According to GGA-PBEsol, GeSi2 in P-3m1, no. 164 (biaxial ε∥ = -1.2%, (0001) plane) has a volume of 21 Å³ per atom. At the GGA-PBEsol level, Mn2Ni2Al7 in C2/m shows a calculated band gap of 0.0 eV.